First-principles data

compound; symmetry; case; method; remark; result
clean AlN(0001)-(2×2) with Al adatoms; -; "reaction AlCl3(g) → AlCl2* + Cl* (dissociative adsorption; AlCl2 goes to the Al adatom and Cl to the Al rest atom) at an adatom and the nearest rest atom (bare Al and bare Al), 1.00 nm² simulation cell"; transition-state theory on r²SCAN+rVV10; "this method missed its lab check on barriers; a barrierless path may exist; a lower path may exist; one fragment hasn't reached its own site; the saddle may be that of another motion"; "base-10 logarithm of the rate constant (s⁻¹) at 1100 °C, with the adsorbed state as the initial state 10.6; base-10 logarithm of the rate constant (s⁻¹) at 1350 °C, with the adsorbed state as the initial state 11.0; base-10 logarithm of the rate constant (s⁻¹) at 1600 °C, with the adsorbed state as the initial state 11.3"
Ge-I; -; defect pair of Bi at a substitutional site and In at a substitutional site, ground-state structure at each charge state q; DFT-HSE06; -; "ΔE^f (q = 0, hydrostatic, ΔV/V0 = -1.5%) 182 meV; ΔE^f (q = 0, hydrostatic, ΔV/V0 = +1.5%) -176 meV; ΔEf at -2% biaxial strain in the (001) plane, lowest-energy defect orientation, q = 0 312 meV; ΔEf at +2% biaxial strain in the (001) plane, lowest-energy defect orientation, q = 0 -309 meV; strain-induced shift in formation energy for the lowest-energy defect orientation, uniaxial stress along [110], -1% strain, q = 0 71 meV; strain-induced shift in formation energy for the lowest-energy defect orientation, uniaxial stress along [110], +1% strain, q = 0 -80 meV"
N vacancy near the interface of pseudomorphic Al0.25Ga0.75N on GaN(0001); -; 6.2 Å into the GaN from interface 2, the N face, (000-1), of GaN against Al0.25Ga0.75N, total charge +2, reaction: H in the N vacancy → the vacancy + H on a nearby anion; HISS; "one path at one site in one model; the products have a lower arrangement; not checked against measurements"; "reverse barrier 0.99 eV; reaction energy, ΔE 1.68 eV"
otherwise H-terminated Si(110); -; "band of the symmetric B-Cl stretch of Cl bonded to B (mixed with the motion of the slab's own bonds; Si-B stretch of B bonded to two Cl and Si; the lower in wavenumber of 2 such; one mode per cell) at the reacting site after the step BCl3(g) → BCl2* + Cl* (at two bonded surface atoms (bare Si and bare Si)), slab model with a cell area of 1.3 nm²"; rev-vdW-DF2; "the product may have lower forms; less sure, as it couples to atoms that were held"; vibrational frequency in the harmonic approximation 421 1/cm
ZrC; Fm-3m; Ti at the Zr position; optB86b-vdW on r²SCAN geometries; not checked against measurements; heat of solution of titanium (references: bulk Ti and bulk Zr) 0.59 eV
the aqueous oxidation of the Si-P bond of SiH2(OH)-PH2 (a cluster model of phosphorus-doped silicon) by H2SO5; -; 3 further explicit waters, etchant at 1 mol/L, its parts already together, multistep oxidation; r²SCAN-D4/SMD//B3LYP-D4; "this method missed its lab check; the change with temperature is unreliable; B3LYP-D4 and ωB97M-V disagree, so the saddle may be misplaced"; "log10 of the pseudo-first-order Eyring rate constant per bond in s⁻¹ at 80 °C and 1 mol/L preassociated etchant 5.3; log10 of the pseudo-first-order Eyring rate constant per bond in s⁻¹ at 130 °C and 1 mol/L preassociated etchant 5.1"
amorphous Nb2O5 network; -; reaction Nb-O + NH3 → Nb-NH2 + H-O of one molecule with one Nb-O bond, scission of one 1.86 Å bond chosen for its low-energy product, with 5 O around the attacked niobium and 2 Nb subtending 110° at the leaving oxygen; r²SCAN+rVV10; "this method missed its lab check on reaction energies; a learned potential made the glass; other bonds change too; the search is unsure in glasses with a metal; the attacked bond doesn't fully break; counted from a lower form of the glass"; energy of the product minus that of the free molecule plus the empty glass -1.06 eV
amorphous Ga-Zn oxide (Ga:Zn = 1:5); -; "O atom (bonded to 3 Zn; to 4 Zn without the defect; 2.69 Å from the defect) at an O vacancy (charge 0; the missing O was bonded to 4 Zn; nearest metals Zn at 1.6 Å, Zn at 1.7 Å, Zn at 1.9 Å, Zn at 2.4 Å and Zn at 3.1 Å)"; LAK on r²SCAN geometries; "such values missed their lab check; a learned potential made the glass"; ¹⁷O quadrupolar coupling constant C_Q 3.07 MHz